At the rev-vdW-DF2 level, BH2OC(CF3)(CHC(CF3)(O))/Ir(100) (remark: a lower, chelated state may have been missed; some starts fell apart, so it may be short-lived) shows a minimum adsorbate–surface B–Ir distance of 2.18 angstrom, a minimum adsorbate–surface H–Ir distance of 1.73 angstrom, a minimum adsorbate–surface O–Ir distance of 2.18 angstrom, a minimum adsorbate–surface C–Ir distance of 2.10 angstrom, a max. B-H bond length (adsorbate) of 1.45 angstrom and an adsorbate B–O bond length of 1.48 angstrom.